Computed values

| compound | system | theory | average O–C bond length over 2 bonds to the defect O [Å] | average N–C bond length over 3 bonds to the defect N [Å] | net μ$_{spin}$ [μB] |
|---|---|---|---|---|---|
| diamond (carbon) | (N$_{C}$ + O$_{C}$) complex, defect charge -1, Cs point symmetry | r2SCAN meta-GGA | 1.370 | 1.446 | 0 |